Calculated properties

| compound | symmetry | case | functional | remark | highest optical phonon frequency at Γ [cm⁻¹] |
|---|---|---|---|---|---|
| Mo<sub>3</sub>Sb<sub>2</sub>Ti<sub>3</sub> | R32, no. 155 | - | PET-OMat-S (machine-learned potential) | without LO-TO splitting | 263 |
| Pt<sub>3</sub>V | Pm-3m, no. 221 | +3% uniaxial strain along [001] | CHGNet 0.3.0 (machine-learned potential) | without LO-TO splitting | 126 |
| Al<sub>3</sub>GaPSb<sub>3</sub> | Cm, no. 8 | - | r2SCAN | without LO-TO splitting | 405 |
| ordered Cd<sub>0.25</sub>Zn<sub>0.75</sub>Se | Amm2, no. 38 | - | r2SCAN | without LO-TO splitting | 224 |
| SeTeZr | C2/m, no. 12 | - | r²SCAN+rVV10 | without LO-TO splitting | 237 |
| Ca3Al2Te6 | R3 | - | MACE-MPA-0 (machine-learned potential) | without LO-TO splitting | 319 |
| Fe2GaV | Fm-3m | -1.5% biaxial strain in the (001) plane | HSE06 | without LO-TO splitting | 348 |
| Mg3BN3 | P4/mmm | at 8 GPa | PBEsol | without LO-TO splitting | 1785 |